Simulation summary

[r²SCAN+rVV10] YHIBr (R3m, rhombohedral): mean atoms-in-molecules (AIM) basin volume for Y = 14.3 Å³, mean atoms-in-molecules (AIM) basin volume for H = 8.1 Å³, mean atoms-in-molecules (AIM) basin volume for I = 40.3 Å³, mean atoms-in-molecules (AIM) basin volume for Br = 34.5 Å³
[r2SCAN meta-GGA] BaCa2LaIr (P4/mmm, tetragonal): mean atoms-in-molecules (AIM) basin volume for Ba = 42.9 Å³, mean atoms-in-molecules (AIM) basin volume for Ca = 20.4 Å³, mean atoms-in-molecules (AIM) basin volume for La = 44.5 Å³, mean atoms-in-molecules (AIM) basin volume for Ir = 58.1 Å³
[r2SCAN meta-GGA] K3PaTa2O9 (P-3m1, trigonal): mean atoms-in-molecules (AIM) basin volume for K = 16.6 Å³, mean atoms-in-molecules (AIM) basin volume for Pa = 15.3 Å³, mean atoms-in-molecules (AIM) basin volume for Ta = 9.1 Å³, mean atoms-in-molecules (AIM) basin volume for O = 13.9 Å³
[r2SCAN meta-GGA] Nb4FeBi2 (I4/mcm, tetragonal): mean atoms-in-molecules (AIM) basin volume for Nb = 16.9 Å³, mean atoms-in-molecules (AIM) basin volume for Fe = 13.6 Å³, mean atoms-in-molecules (AIM) basin volume for Bi = 30.1 Å³
[r²SCAN+rVV10] moschelite (dimercury diiodide): mean atoms-in-molecules (AIM) basin volume for Hg = 28.9 Å³, mean atoms-in-molecules (AIM) basin volume for I = 41.4 Å³
[r2SCAN meta-GGA] Ag4ZrS4 (I-42m, tetragonal): mean atoms-in-molecules (AIM) basin volume for Ag = 22.4 Å³, mean atoms-in-molecules (AIM) basin volume for Zr = 13.8 Å³, mean atoms-in-molecules (AIM) basin volume for S = 26.3 Å³
[r2SCAN meta-GGA] Ru6Ga5Ge (Cmmm, orthorhombic): mean atoms-in-molecules (AIM) basin volume for Ru = 16.0 Å³, mean atoms-in-molecules (AIM) basin volume for Ga = 10.8 Å³, mean atoms-in-molecules (AIM) basin volume for Ge = 11.9 Å³
[r2SCAN meta-GGA] Ba3MgGe2O8 (P-3m1, trigonal): mean atoms-in-molecules (AIM) basin volume for Ba = 22.9 Å³, mean atoms-in-molecules (AIM) basin volume for Mg = 4.8 Å³, mean atoms-in-molecules (AIM) basin volume for Ge = 7.7 Å³, mean atoms-in-molecules (AIM) basin volume for O = 15.1 Å³
[r2SCAN meta-GGA] K2Re3C2N2Se5 (P2_1/c, monoclinic): mean atoms-in-molecules (AIM) basin volume for K = 23.0 Å³, mean atoms-in-molecules (AIM) basin volume for Re = 14.1 Å³, mean atoms-in-molecules (AIM) basin volume for C = 11.9 Å³, mean atoms-in-molecules (AIM) basin volume for N = 23.2 Å³, mean atoms-in-molecules (AIM) basin volume for Se = 33.4 Å³
[r²SCAN+U] CuMn2V3(PO4)6 (P1, triclinic): mean atoms-in-molecules (AIM) basin volume for Cu = 8.6 Å³, mean atoms-in-molecules (AIM) basin volume for Mn = 11.4 Å³, mean atoms-in-molecules (AIM) basin volume for V = 6.8 Å³, mean atoms-in-molecules (AIM) basin volume for P = 2.8 Å³, mean atoms-in-molecules (AIM) basin volume for O = 15.1 Å³
[r2SCAN meta-GGA] MgAg3Au (Cmcm, orthorhombic): mean atoms-in-molecules (AIM) basin volume for Mg = 5.9 Å³, mean atoms-in-molecules (AIM) basin volume for Ag = 18.7 Å³, mean atoms-in-molecules (AIM) basin volume for Au = 24.5 Å³
[r²SCAN+rVV10] Ho6MnBi2 (P-62m, hexagonal): mean atoms-in-molecules (AIM) basin volume for Ho = 21.9 Å³, mean atoms-in-molecules (AIM) basin volume for Mn = 34.0 Å³, mean atoms-in-molecules (AIM) basin volume for Bi = 41.8 Å³
[r2SCAN meta-GGA] Y3Mg3CuGe2 (P-62m, hexagonal): mean atoms-in-molecules (AIM) basin volume for Y = 17.6 Å³, mean atoms-in-molecules (AIM) basin volume for Mg = 7.6 Å³, mean atoms-in-molecules (AIM) basin volume for Cu = 43.1 Å³, mean atoms-in-molecules (AIM) basin volume for Ge = 37.4 Å³
[r²SCAN+rVV10] Sr2InSbS5 (Cmc2_1, orthorhombic): mean atoms-in-molecules (AIM) basin volume for Sr = 18.9 Å³, mean atoms-in-molecules (AIM) basin volume for In = 17.6 Å³, mean atoms-in-molecules (AIM) basin volume for Sb = 20.2 Å³, mean atoms-in-molecules (AIM) basin volume for S = 29.1 Å³
[r2SCAN meta-GGA] LaCoGa3 (I4mm, tetragonal): mean atoms-in-molecules (AIM) basin volume for La = 22.0 Å³, mean atoms-in-molecules (AIM) basin volume for Co = 16.3 Å³, mean atoms-in-molecules (AIM) basin volume for Ga = 18.8 Å³
[r²SCAN+U] Ba4NiRe2O12 (R-3m, rhombohedral): mean atoms-in-molecules (AIM) basin volume for Ba = 21.3 Å³, mean atoms-in-molecules (AIM) basin volume for Ni = 8.9 Å³, mean atoms-in-molecules (AIM) basin volume for Re = 8.5 Å³, mean atoms-in-molecules (AIM) basin volume for O = 12.4 Å³
[r2SCAN meta-GGA] Zr9Al4O3 (P63/mmc): mean atoms-in-molecules (AIM) basin volume for Zr = 18.0 Å³, mean atoms-in-molecules (AIM) basin volume for Al = 19.4 Å³, mean atoms-in-molecules (AIM) basin volume for O = 10.5 Å³
[r2SCAN meta-GGA] AuSn (Cmcm, orthorhombic): mean atoms-in-molecules (AIM) basin volume for Au = 23.5 Å³, mean atoms-in-molecules (AIM) basin volume for Sn = 20.8 Å³
[r2SCAN meta-GGA] La2FeIrSi4 (Amm2, orthorhombic): mean atoms-in-molecules (AIM) basin volume for La = 20.9 Å³, mean atoms-in-molecules (AIM) basin volume for Fe = 13.5 Å³, mean atoms-in-molecules (AIM) basin volume for Ir = 23.3 Å³, mean atoms-in-molecules (AIM) basin volume for Si = 17.7 Å³
[r²SCAN+rVV10] Cs3Tl2Br5Cl2 (I4/mmm, tetragonal): mean atoms-in-molecules (AIM) basin volume for Cs = 41.6 Å³, mean atoms-in-molecules (AIM) basin volume for Tl = 22.4 Å³, mean atoms-in-molecules (AIM) basin volume for Br = 38.7 Å³, mean atoms-in-molecules (AIM) basin volume for Cl = 40.4 Å³
[r2SCAN meta-GGA] MnRhAu2 (I-4m2, tetragonal): mean atoms-in-molecules (AIM) basin volume for Mn = 10.7 Å³, mean atoms-in-molecules (AIM) basin volume for Rh = 16.3 Å³, mean atoms-in-molecules (AIM) basin volume for Au = 18.1 Å³
[r2SCAN meta-GGA] HfFeGa5 (P4/mmm, tetragonal): mean atoms-in-molecules (AIM) basin volume for Hf = 14.6 Å³, mean atoms-in-molecules (AIM) basin volume for Fe = 12.9 Å³, mean atoms-in-molecules (AIM) basin volume for Ga = 16.8 Å³
[r2SCAN meta-GGA] ScTiNi (Pnma, orthorhombic): mean atoms-in-molecules (AIM) basin volume for Sc = 11.9 Å³, mean atoms-in-molecules (AIM) basin volume for Ti = 12.7 Å³, mean atoms-in-molecules (AIM) basin volume for Ni = 25.6 Å³
[r2SCAN meta-GGA] Ca3Ni3Ga (Cmcm, orthorhombic): mean atoms-in-molecules (AIM) basin volume for Ca = 14.9 Å³, mean atoms-in-molecules (AIM) basin volume for Ni = 23.6 Å³, mean atoms-in-molecules (AIM) basin volume for Ga = 23.2 Å³